Calculated properties

As measured, MoO3 (Pnma) has an ionisation energy of 9.5 eV. According to r²SCAN, a 2D slab of alpha-MoO3 (space group Pnma) (2-layer) has an E_vac − E_VBM of 8.84 eV.
According to LDA, the ordered Sc0.5Ga0.5N(11-20) surface (space group R-3m) (slab thickness = 9.3 Å) has an E_vac − E_VBM of 4.38 eV.
According to GGA-PBE, a (110) film of GaBi (about 9 Å thick, with Sb for the outermost Bi) has an E_vac − E_VBM of 4.23 eV.
At the HSE level, a 2D slab of GeSb2S2Te2 (space group R3m) (1L nanosheet) shows an E_vac − E_VBM of 5.19 eV.
At the r²SCAN level, the ordered Hf0.5Ti0.5O2(001) surface (space group P2/c) (slab thickness = 10.2 Å) shows an E_vac − E_VBM of 7.08 eV.
At the GGA-PBEsol level, the beta-Ga2O3(100) surface (space group C2/m) (slab thickness = 18.2 Å) shows an E_vac − E_VBM of 7.09 eV.
At the HSE06@PBE level, the InGaPAs(010) surface (space group Cm) (slab thickness = 6.2 Å) shows an E_vac − E_VBM of 5.71 eV.
According to AM05, the wurtzite AlP(10-10) surface (space group P6_3mc) (slab thickness = 13.4 Å) has an E_vac − E_VBM of 5.53 eV.
According to PBE+D3(BJ), a 2D slab of matlockite-type BiOI (2-layer) has an E_vac − E_VBM of 6.28 eV.
According to GGA-PBE, a 2D slab of ZnPbO2 (zinc lead oxide) (remark: doubtful) has an E_vac − E_VBM of 3.93 eV.
According to PBE0@PBE, a sheet of SnSSe (space group P3m1) (1 layer) (remark: doubtful) has an E_vac − E_VBM of 6.84 eV.
According to LDA, Si substituting for B in a sheet of AlBN2 (1 in 8) has an E_vac − E_VBM of 3.25 eV.
When SiO2 (amorphous) is measured, the ionisation energy is 9.4 eV. At the r²SCAN+D4 level, the α-cristobalite SiO2(001) surface (slab thickness = 8.8 Å) shows an E_vac − E_VBM of 8.41 eV.
According to r²SCAN, the ordered Sn0.5Si0.5C(11-20) surface (space group R3m) (slab thickness = 10.0 Å) has an E_vac − E_VBM of 5.14 eV.
At the LDA level, the rhombohedral GeTe(11-20) surface (slab thickness = 12.7 Å) shows an E_vac − E_VBM of 4.84 eV.
According to PBE0@PBE, a 2D slab of SnPtSe3S has an E_vac − E_VBM of 6.31 eV.
According to GGA-PBEsol, the Al3Sb2P(100) surface (space group Cmc2_1) (slab thickness = 12.5 Å) has an E_vac − E_VBM of 5.16 eV.
According to WC, the (100) surface of θ-Al2O3 (space group C2/m) (22.9 Å film) has an E_vac − E_VBM of 6.90 eV.
According to GGA-PBEsol, the Cd2ZnSeTe2(11-20) surface (space group P3m1) (slab thickness = 8.8 Å) has an E_vac − E_VBM of 5.38 eV.
According to GGA-PBEsol, the (11-20) surface of CdZnTe2 (space group R3m) (6.6 Å film) has an E_vac − E_VBM of 5.25 eV.
According to GGA-PBE, the AlB2N3(010) surface (space group Cm) (slab thickness = 6.6 Å) has an E_vac − E_VBM of 4.98 eV.
At the GGA-PBEsol level, the (0001) surface of Rh2O3 (space group R-3c) (9.2 Å film) shows an E_vac − E_VBM of 5.01 eV.
At the GGA-PBEsol level, the (11-20) surface of GaAlN2 (space group P3m1) (6.3 Å film) shows an E_vac − E_VBM of 5.91 eV.
According to PBE0@PBE, a 2D slab of Bi2Te2S has an E_vac − E_VBM of 6.43 eV.
According to HSE, the ordered Cd0.5Hg0.5S(11-20) surface (space group R3m) (slab thickness = 6.3 Å) has an E_vac − E_VBM of 6.35 eV.
At the GGA-PBEsol level, a sheet of HfZrSe2S2 shows an E_vac − E_VBM of 5.73 eV.
At the PBE0@PBE level, a (100) slab of In2AlAs3 (indium aluminum arsenide) (space group I-4m2) (slab thickness = 4.3 Å) shows an E_vac − E_VBM of 5.94 eV.
At the HSE level, the (010) surface of MgCd3O4 (space group Amm2) (13.0 Å film) (remark: doubtful: the cells may differ in a second way, such as a distortion that only some of them made, so their differences needn't come from the stated change) shows an E_vac − E_VBM of 6.34 eV.
According to GGA-PBE, a (11-20) slab of KYS2 (potassium yttrium sulfide) (space group R-3m) (slab thickness = 6.1 Å) has an E_vac − E_VBM of 4.27 eV.
At the HSE level, a (100)-cut slab of ScIn3Te4 (scandium indium telluride) (slab thickness of about 8 Å) shows an E_vac − E_VBM of 5.25 eV.
According to GGA-PBEsol, the Li4NH(001) surface (space group I4_1/a) (slab thickness = 7.4 Å) has an E_vac − E_VBM of 2.46 eV.
At the r²SCAN level, a sheet of Mo2S3Te shows an E_vac − E_VBM of 5.60 eV.